DFT results

compound & case & theory & remark & result \\
\hline
missing oxygen atom in amorphous In-Ga oxide with an In-to-Ga atomic ratio of 1:1 & 180-atom supercell, sample 7 & HISS & a learned potential made the glass; not checked against measurements; corrected for the glass's own relaxation & minimax barrier for long-range diffusion starting at the lowest-energy site, charge state +2 1.61 eV \\
a-InGaZnO$_{4}$ with 6.9 OH/nm² & reaction O-H* + Si(OEt)4 → O-Si(OEt)3* + EtOH (first ligand exchange), slab model with a 1.16 nm² lateral cell & ωB97M-V//r²SCAN+rVV10 & r2SCAN+rVV10 missed its lab check on barriers; one patch of a glass that a learned potential made & E$_{TS}$ relative to separated reactants -0.53 eV; reverse reaction barrier relative to the adsorbed product state 1.26 eV; maximum uphill energy along the full pathway through desorption, from any state to any later one 0.75 eV \\